Calculated properties

Compound & Space group & System & Method & Remark & Result \\
\hline
tetragonal Y$_2$CoAl$_4$Ge$_2$ (yttrium cobalt aluminum germanide) & I4/mmm, No. 139 & - & N12 & - & N(E) within ~0.2 eV of E$_F$ 0.287 states/eV per atom \\
trigonal Pt$_3$S$_4$Se$_4$Sn & P-3m1, No. 164 & Cl on the S site (site 1 of 2), 1 of 16 replaced & SCAN+rVV10 & doubtful: it includes the strain energy of another functional's geometry & substitution energy E$_{sub}$ 0.81 eV \\
triclinic BaSn$_2$Te$_3$ (barium tin telluride) & P-1, No. 2 & - & GGA-PBEsol & - & average volume per atom 35.0 Å3/atom \\
cubic Co$_8$N (cobalt nitride) & Fm-3m, No. 225 & C on the N site, 1 of 4 replaced & r²SCAN+rVV10 & - & N(E) within ~0.4 eV of E$_F$ 0.850 states/eV per atom; spin polarisation near the Fermi level -65.85 %; net spin magnetic moment per cell 54.36 Bohr magnetons; largest on-site spin moment 2.114 Bohr magnetons \\